Computed values

At the a learned potential (on structures that it relaxed and DFT didn't) level, NaBBr4 (I-42m) (ion: Na, by: vacancy, directions: 1) shows a Na vacancy migration barrier along the lowest-energy path (machine-learning potential) of 0.33 eV.